DFT results

Calculations on CsCl-type LiPd with DFT-PBE yield a density of states within about 0.2 eV of the Fermi level of 0.328 states/eV per atom, a mean Fermi velocity of 7.920 10⁵ m/s, a shear modulus (Hill average) of 29.63 GPa, a Young's modulus (Hill average) of 78.46 GPa, an elastic constant C11 of 96.88 GPa and an elastic constant C12 of 62.91 GPa.